First-principles data

* HfIrZn in Cmcm: r2SCAN bulk modulus 181 GPa
* monoclinic Sr2ScSbO6: r2SCAN bulk modulus 159 GPa
* GaZr3N2 in P63/mmc: r2SCAN bulk modulus 181 GPa
* Ti3MoRh in I4mm: r2SCAN bulk modulus 166 GPa